First-principles data

## Zn4TeS3 (Pmn21)
DD-r2SCANH with spin-orbit coupling results
offset of the lowest direct gap above the band gap computed with DD-r²SCANH: 0.00 eV

## tetragonal Ba$_{2}$MgSi$_{2}$O$_{7}$
DFT-r2SCAN results
r2SCAN-calculated ε$_{inf}$: 2.82

## Sc$_{2}$UO$_{6}$ (P321, trigonal)
DFT-HSE06 results
calculated bandgap: 3.78 eV

## InGeSe3 (P-31m)
r2SCAN+rVV10 results
lattice thermal conductivity κ$_{a}$ at room temperature from r2SCAN BTE calculations: 4.53 W/(m·K)
phonon thermal conductivity along b at room temperature from r²SCAN Boltzmann transport calculations: 4.53 W/(m·K)
κ$_{L}$ along c at room temperature (r2SCAN-BTE): 1.29 W/(m·K)
phonon mean free path at 50% cumulative lattice thermal conductivity at room temperature (BTE, r2SCAN): 51.3 nm
Tr(κ$_{L}$)/3 of the isotopically pure material at room temperature (BTE, r2SCAN functional): 3.49 W/(m·K)
4ph scattering rate Γ$_{4ph}$ normalised by the total rate for heat-carrying modes at room temperature (BTE with r2SCAN force constants): 6.5 %

## CaAs2O6 (P-31m)
r2SCAN+rVV10 results
shear modulus of elasticity: 75 GPa
Young modulus: 190 GPa

## Ba$_{2}$Bi$_{2}$O$_{2}$Te$_{3}$ (C2/m, monoclinic)
r2SCANh results
net magnetic moment μ: 0.00 μB per atom

## ScCoB$_{4}$ (Pbam, orthorhombic)
Meep, on r2SCAN results
extinction ratio of the wire-grid polariser at a wavelength of 365 nm: 31.7 dB
365 nm transmittance as a wire-grid polarizer: 65 %

## ZrAsH (P$\bar{6}$m2, hexagonal)
DFT-r2SCAN results
bulk modulus: 138 GPa

## Tb3CuGa3 (C2/m)
phonons alone in r2SCAN, at 300 K results
electronic mean free path ℓ at room temperature calculated with r²SCAN: 4.4 nm

## YPd$_{2}$O$_{4}$ (211) (I4$_{1}$/a, tetragonal)
DFT-r2SCAN results
work function Φ: 5.01 eV

## Mn$_{2}$CoPb$_{3}$ (Cmmm, orthorhombic)
DFT-r2SCAN results
heat of formation: 0.15 eV/atom

## Ca$_{3}$MgTe$_{4}$ (Cmmm, orthorhombic)
r2SCAN+rVV10 results
heat of formation: -1.67 eV/atom